Simulation summary

Ca2MnN3 [C2/c]
functional: r²SCAN
stiffness matrix element C44: 55.8 GPa
stiffness matrix element C55: 44.4 GPa
stiffness matrix element C66: 21.9 GPa
stiffness matrix element C15: -15.9 GPa
stiffness matrix element C25: -24.3 GPa
stiffness matrix element C35: -7.6 GPa

Tutton salt Rb2Zn(SeO4)2·6H2O
functional: r2SCAN shifted to the HSE06 gap
long-wavelength index of refraction: 1.55
electronic contribution to the dielectric constant: 2.39
real part of the complex refractive index at 589 nm: 1.56
zero-frequency electronic birefringence Δn(0): 0.010
double refraction for 589 nm light: 0.010
νd: 65
experimental value: size of the birefringence = 0.0169 (monoclinic Tutton's salt, single crystal, at 589 nm)

orthorhombic LiPbMnO4 [Imma, #74]
functional: r2SCAN+U
mean atomic volume: 12.4 Å³ per atom

orthorhombic LaCoZn2 [Cmcm, #63]
functional: r²SCAN
La 5d partial density of states at the Fermi level per eV per La atom: 0.54
La 4f partial density of states at the Fermi level per eV per La atom: 0.11
Co 3d partial density of states at the Fermi level per eV per Co atom: 0.59
Zn 3d partial density of states at the Fermi level per eV per Zn atom: 0.009

triclinic (N2H5)4(P4O12) [P-1, #2]
functional: r2SCAN+rVV10
P 3p orbital occupancy per atom: 1.2
band center ε_3p − E_VBM of occupied P states: -5.85 eV
O 2p orbital occupancy per atom: 5.0
band center ε_2p − E_VBM of occupied O states: -3.08 eV
N 2p orbital occupancy per atom: 3.8
band center ε_2p − E_VBM of occupied N states: -5.42 eV

InSnBr2F [P21/m]
functional: r2SCAN+rVV10
b-axis electron effective mass: 0.30 m_e
electron mass 14° off the [10−1] direction: 0.45 m_e
electron mass 11° off the [101] direction: 0.52 m_e

Pd7Zn3 [C2/m]
functional: r²SCAN
average interband ε₂ between 800 and 2500 nm: 43

triclinic V4O7F5 [P1, #1]
functional: r2SCAN+U
effective mass of electrons in the [1−10] direction: 0.93 m_e
electron mass 3° off the [110] direction: 2.1 m_e

monoclinic Cs3Sr2NpSe6 [C2/m, #12]
functional: r2SCAN+rVV10
band center ε_4p − E_VBM of occupied Se states: -1.27 eV

tetragonal Ba8AgAs5 [I-4, #82]
functional: r2SCAN+rVV10
main component Vzz of the EFG tensor at Ag: -0.117 ×10²¹ V/m²
Ag quadrupolar asymmetry parameter ηQ: 0.00

monoclinic Sm2CoPdO6 [P2_1/c, #14]
functional: r2SCAN+U
heat of formation: -2.44 eV per atom

trigonal CsPaV2O8 [P-3m1, #164]
functional: r²SCAN
heat of formation: -2.95 eV per atom

tetragonal YMg3Pd12 [P4/mmm, #123]
functional: r²SCAN
ħω_p: 4.25 eV
Fermi velocity vF (rms): 3.79 ×10⁵ m/s
λ × ρ0: 12.9 ×10⁻¹⁶ Ω m²
ωp,min: 3.58 eV
maximum plasma frequency: 4.55 eV
ρλ product along the best axis: 11.2 ×10⁻¹⁶ Ω m²

tetragonal Sc2VRu5Si2 [P4/mbm, #127]
functional: r²SCAN
average Bader charge of Sc: 1.63 e
average Bader charge of V: 1.11 e
average Bader charge of Ru: -1.13 e
average Bader charge of Si: 0.64 e

orthorhombic C3H10CdCl2O2S [Pna2_1, #33]
functional: r2SCAN+rVV10
mean Bader atomic volume of cadmium: 15.3 Å³
mean Bader atomic volume of hydrogen: 6.0 Å³
mean Bader atomic volume of carbon: 10.4 Å³
mean Bader atomic volume of oxygen: 15.4 Å³
mean Bader atomic volume of sulfur: 17.1 Å³
mean Bader atomic volume of chlorine: 30.6 Å³

TmCo2Si2 [I4/mmm]
functional: r²SCAN
Tm 5d partial density of states at the Fermi level per eV per Tm atom: 0.41
Co 3d partial density of states at the Fermi level per eV per Co atom: 0.54
Si 3p partial density of states at the Fermi level per eV per Si atom: 0.16

Cd3O2Cl2 [P21/c]
functional: r²SCAN
r2SCAN-calculated gap in the absence of spin-orbit effects: 1.78 eV

monoclinic KAcTe2O8 [C2/m, #12]
functional: r²SCAN
minimum Te–O interatomic distance: 1.82 angstrom
minimum Ac–O interatomic distance: 2.46 angstrom
minimum K–O interatomic distance: 2.77 angstrom

triclinic Na2Ni2ZrS4 [P-1, #2]
functional: HSE
magnitude of the largest Ni magnetic moment within atomic spheres: 0.92 μB

ScNi4In8 [I4/mmm]
functional: r²SCAN
minimum Ni–In interatomic distance: 2.70 angstrom
minimum Sc–In interatomic distance: 2.99 angstrom

Tl5Cd2Cl12 [C2/m]
functional: HSE
calculated bandgap energy: 0.00 eV

Zn7In6 [R-3m]
functional: r²SCAN
Zn 3d orbital occupancy per atom: 10
Zn 3d-band center vs. EF (occupied states): -7.94 eV
In 5s orbital occupancy per atom: 1.4
In 5s-band center vs. EF (occupied states): -5.05 eV
In 5p orbital occupancy per atom: 2.3
In 5p-band center vs. EF (occupied states): -3.55 eV

monoclinic Pt2SnSb3 [Pm, #6]
functional: r²SCAN
real dielectric function ε1(633 nm): 13
imaginary part of the dielectric constant at a wavelength of 633 nm: 23

triclinic C16H20N10O8Zn [P-1, #2]
functional: HSE
calculated Eg (direct): 4.55 eV
calculated E_gap with SO coupling: 4.51 eV

C12H12N4O3 [P-1]
functional: r2SCAN+rVV10
electron mass 3° off the [01−1] direction: 0.88 m_e
electron mass 6° off the [011] direction: 6.8 m_e
mn* at 4° to the bc-plane normal: 9.9 m_e

trigonal NaTlPuF6 [P-31c, #163]
functional: r²SCAN
mean atomic volume: 19.9 Å³ per atom

tetragonal NaMnInCl6 [P4_2nm, #102]
functional: r2SCAN+U+rVV10
band center ε_3p − E_VBM of occupied Cl states: -1.86 eV

orthorhombic AgIn2Te3 [Imm2, #44]
functional: r2SCAN+rVV10
heat of formation: -0.26 eV per atom

orthorhombic Ra2MnPuO6 [Fmmm, #69]
functional: r2SCAN+U shifted to the HSE06 gap
photon energy hν at the 1 per micron onset of direct absorption: 2.92 eV
calculated absorption threshold measured from the band-gap energy: 0.10 eV
photon energy hν at the 10 per micron onset of direct absorption: 4.62 eV
absorption coefficient at 589 nm from direct transitions: 0.00 per μm
ideal solar cell efficiency η (thickness L = 0.5 μm, direct absorption): 4.7 %

orthorhombic Sr3CaMnTi3O12 [Pma2, #28]
functional: r2SCAN+U
energy offset ΔE to the next same-spin valence band: 0.00 eV

tetragonal La4Fe3Al16 [P4/mmm, #123]
functional: r²SCAN
Al 3p orbital occupancy per atom: 2.0
Al 3p-band center vs. EF (occupied states): -2.93 eV

LaRh6Ge3As [P-6m2]
functional: r²SCAN
bulk modulus B0: 189 GPa